We ran rev-vdW-DF2 on an ordered monolayer of the phosphonic acid C11H26NO3P (R-PO(OH)2 → RPO3H* + ½ H2, R = 11-aminoundecyl) on bare Al(111) (4.84 molecules per nm², 1 per cell) (remark: not checked against measurements) and found that its work function of the uncoated surface is 4.32 eV.

When an ordered monolayer of the phosphonic acid C11H23O3P (R-PO(OH)2 → RPO3H* + ½ H2, R = undec-10-enyl) on Pt(111) (clean surface) (4.28 molecules/nm², 2 per cell) is calculated with optB88-vdW on rev-vdW-DF2 geometries (remark: not checked against measurements; noisy by about 0.05 eV), the work function of the uncoated surface is 6.00 eV.

When an ordered monolayer of the phosphonic acid C11H26NO3P (R-PO(OH)2 → RPO3H* + ½ H2, R = 11-aminoundecyl) on Ir(111) (clean surface) (3.93 molecules/nm², 1 per cell) is calculated with BEEF-vdW on rev-vdW-DF2 geometries (remark: not checked against measurements), the work function of the uncoated surface is 5.71 eV.

We ran optB88-vdW on rev-vdW-DF2 geometries on an ordered monolayer of the thiol C18H38S (R-SH → RS* + ½ H2, R = octadecyl) on pristine RuAl(110) (5.32 molecules/nm², 2 per cell) (remark: not checked against measurements; r2SCAN+rVV10's magnetism here may be an artefact; noisy by about 0.05 eV) and found that its work function of the uncoated surface is 4.91 eV.